compound & space group & system & functional & remark & result \\
\hline
TlInN2 & Cm & - & LDA & - & volume 16.2 Å³ per atom \\
4H-silicon carbide & #186 & relaxed from P63mc & WC & doubtful: it includes the strain energy of another functional's geometry & energy relative to the R3m structure -0.27 meV/atom \\